Simulation summary

monoclinic W3MoGeSi7 [No. 8], V_W× (site 1 of 3), simulation box of 36 atoms by rev-vdW-DF2 => D(E) averaged from about 0.4 eV below to about 0.4 eV above E_F 0.153 states/eV per atom
monoclinic TiBr3Cl [No. 3] by PBE+D3(BJ) => mixing energy relative to TiCl4 and TiBr4 in the P2/c structure 1.891 meV atom⁻¹
Mo4S5Te2Se [Pm] by r2SCAN (remark: doubtful: it includes the strain energy of another functional's geometry) => ΔE_f -0.73 eV/atom
tetragonal Hf8N5 [No. 115], V_N× (site 1 of 4), 26-atom supercell, N-rich conditions by PBEsol => formation enthalpy 4.18 eV
hexagonal BeTiB [No. 187], (11-20) surface plane, 4.9 Å slab by PBE => specific surface energy 3.36 J/m²
zinc-blende CdS [No. 216] by HSE06@PBE => theoretical largest spacing between adjacent energy levels near the Fermi level 1.895 eV, theoretical highest occupied to lowest unoccupied eigenvalue gap 1.895 eV [measured: band gap = 2.42 eV (sphalerite, 298 K)]
hexagonal TaMoSe4 [No. 187], V_Se× (next to 3 Mo), 24-atom supercell, referenced to the pure elements by PET-MAD-S 1.6 (machine-learned potential) (remark: doubtful: it includes the strain energy of another functional's geometry) => formation enthalpy 3.11 eV
trigonal W2C [No. 162], W_i×, simulation box of 27 atoms by PBE => D(E) averaged from about 0.4 eV below to about 0.4 eV above E_F 0.470 states/eV per atom
W2GeSi3 [Cmmm], (010) surface, 4.0 Å film by PBEsol => specific surface energy 2.37 J/m²
orthorhombic WMoTe4 [No. 31], nanosheet, N = 2 layers by optB88-vdW => D(E) averaged from about 0.2 eV below to about 0.2 eV above E_F 0.223 states/eV per atom
monoclinic GeSiO4 [No. 9], (010) surface plane, 4.4 Å slab by HSE06@PBE => theoretical smallest valence-to-conduction band gap at the same k-point 6.136 eV
tetragonal Mg12CdAgIn2 [No. 139] by PBE => theoretical E_gap 0.00 eV
rhombohedral AlBN2 [No. 160] by HSE06 => theoretical E_gap 4.41 eV
Hf3Se5S, nanosheet by revPBE (remark: doubtful: it includes the strain energy of another functional's geometry) => enthalpy of mixing from the two-dimensional end members HfS2 and HfSe2 of the same structure type -0.807 meV atom⁻¹
Mg8S7Se [P3m1], P substituting for S (site 3 of 7), 4.76% P by PBEsol => lattice parameter a 4.031 Å, lattice parameter c 26.25 Å, average distance from the dopant site to its 4 nearest neighbors 2.536 Å, lattice volume change on a per-atom basis 0.520 %
cubic MgZn3S4 [No. 215] by WC => V/N 20.0 Å^3/atom
CdHgPI [Pmm2], neutral Hg vacancy, 32-atom cell by r²SCAN+rVV10 => total spin moment per cell 2 μ_B, maximum local spin moment 0.359 μ_B
Th4CdCu [I422] by PBEsol => theoretical E_gap 0.00 eV
MoSi2-type CuZr2, Au_Cu, on 1 of 9 sublattice sites by PBEsol => lattice parameter a 3.199 Å, lattice parameter c 11.12 Å, average distance from the dopant site to its 12 nearest neighbors 2.980 Å, lattice volume change on a per-atom basis 1.250 %
MgZnO2, (001) film, about 9 Å thick ({100} on the underlying cubic axes) by PBE => theoretical smallest valence-to-conduction band gap at the same k-point 2.578 eV
orthorhombic Cd3ZnTe2Se2 [No. 35] by HSE06@PBE => theoretical E_gap 1.16 eV
HfPtS2Se2 [Pm], sheet, 1 layer by PBEsol (remark: doubtful: it includes the strain energy of another functional's geometry) => ΔE_f -0.85 eV/atom
C40 VSi2 [No. 181], (0001) surface plane, 6.3 Å slab by PBEsol => ⟨d_NN⟩ 2.473 Å, slab thickness between the outermost nuclei 4.327 Å, smallest interatomic separation 2.425 Å
MgZn2-type YRe2, (10-10) surface plane, 14.1 Å slab by AM05 => D(E) averaged from about 0.2 eV below to about 0.2 eV above E_F 0.759 states/eV per atom
NiCuSb2 [P-3m1], (10-10) surface, 10.5 Å film by PET-OMat-S (machine-learned potential) => specific surface energy 0.74 J/m²
TiO2-II, Ga_Ti, 12.5% Ga doping by PBEsol => total spin moment per cell 0.930 μ_B, maximum local spin moment 0.122 μ_B
trigonal WMo2S4Se2 [No. 156], Br_Se (next to 3 Mo), on 1 of 8 sublattice sites by PBEsol (remark: doubtful: it includes the strain energy of another functional's geometry) => substitution energy E_sub 1.11 eV
HfZrSiGeO8 [I-4], Nb substituting for Zr, 1 in 4 by BLYP => total spin moment per cell 0.998 μ_B, maximum local spin moment 0.841 μ_B
rhombohedral RhCo [No. 166], (11-20) surface plane, 5.3 Å slab by PBE => vacuum work function 4.48 eV
Ca2WSeO8 [I-4] by PBE => Voigt–Reuss–Hill shear modulus 33.80 GPa, isotropic Young's modulus in the Voigt–Reuss–Hill (VRH) scheme 88.26 GPa, max. Γ phonon freq. (computed cell) 892.5 cm^-1, mixing energy relative to CaSeO4 and CaWO4 in the I41/a structure -2.939 meV atom⁻¹, ν (Hill average) 0.306, longitudinal wave velocity of the polycrystalline aggregate 4.956 km s⁻¹
GeSe, nanosheet by PBE => ionization potential (IP) 4.52 eV
tetragonal NbWO4 [No. 119], (100) surface plane, 8.0 Å slab by PET-OMAD-S (machine-learned potential) => specific surface energy 1.40 J/m²